Calculated properties

| compound | case | method | remark | ionisation energy [eV] |
|---|---|---|---|---|
| ZnGeBr₆ | 2D slab | DFT (PBEsol) | - | 6.88 |
| Bi₄Se₃Te₃ | 2D slab | PBE+D4 | - | 5.66 |
| SnMgO₂ | 2D slab, +3% uniaxial strain along a shortest lattice vector | HSEsol | doubtful | 4.36 |
| SnSeS | sheet | DFT (PBEsol) | - | 6.28 |
| CrGaS₂I₂ | 2D slab | hybrid DFT (HSE06) | - | 6.26 |
| ZrSnS₄ | 2D slab | hybrid DFT (HSE06) | - | 7.24 |
| BiSbS₃ | 2D slab | DFT (PBEsol) | doubtful | 6.03 |
| Mo₂SeTe₃ | 2D slab | HSE06@PBE | doubtful | 5.14 |